Computed values

4H-SiC (No. 186), interstitial Mn, 4H structure, charge state +1, electron-phonon scattering not included, defect density 1e20 cm^-3
functional: r²SCAN + T-matrix and Boltzmann transport
remark: this method missed its lab check on dopants that give free carriers; the defect's scattering is probably a little low
average phonon-defect scattering rate at 2 THz: 0.33 ns⁻¹
average phonon-defect scattering rate at 3 THz: 1.8 ns⁻¹
average phonon-defect scattering rate at 4 THz: 6.4 ns⁻¹
average phonon-defect scattering rate at 6 THz: 43 ns⁻¹
average phonon-defect scattering rate at 8 THz: 120 ns⁻¹
average phonon-defect scattering rate at 12 THz: 110 ns⁻¹